MACE-MPA-0 (machine-learned potential) gives MoSiC₂ [P4̄m2] a ΔHf of 0.23 eV atom⁻¹.
r2SCAN predicts that Ti₅CuNi₂ [I4/mmm] has a ΔHf of -0.11 eV atom⁻¹.
HSE06 predicts that SrIrRh₂Ga₄ [R3̄m] (remark: doubtful: it includes the strain energy of another functional's geometry) has a ΔHf of -0.70 eV atom⁻¹.
r²SCAN+SOC predicts that PtAgCu₂ [P4/mmm] (remark: doubtful: it includes the strain energy of another functional's geometry) has a ΔHf of -0.05 eV atom⁻¹.
mBEEF predicts that Sn₂TiTe₆ [P3̄1m] (remark: doubtful: it includes the strain energy of another functional's geometry) has a ΔHf of -0.26 eV atom⁻¹.
MS0 predicts that YAg₃Pd₈Bi₄ [I4/mmm] (remark: doubtful: it includes the strain energy of another functional's geometry) has a ΔHf of -0.27 eV atom⁻¹.
r2SCAN predicts that Al₂GaTe₃ [C2/m] has a ΔHf of -0.25 eV atom⁻¹.
HSE06 gives titanium orthosilicate [P2₁/c] a ΔHf of -2.90 eV atom⁻¹.
PBEsol predicts that RbTl₄AgO₂S [P4/mmm] has a ΔHf of -0.36 eV atom⁻¹.
MACE-MPA-0 (machine-learned potential) gives In2Ga2Al3N7 [R3m] a ΔHf of -0.69 eV atom⁻¹.
LAK predicts that ordered Pb₂SnSTe₁.₅Se₀.₅ [Amm2] (remark: doubtful: it includes the strain energy of another functional's geometry) has a ΔHf of -0.42 eV atom⁻¹.
SG4 gives RhCu₃Al₆ [P3m1] (remark: doubtful: it includes the strain energy of another functional's geometry) a ΔHf of -0.38 eV atom⁻¹.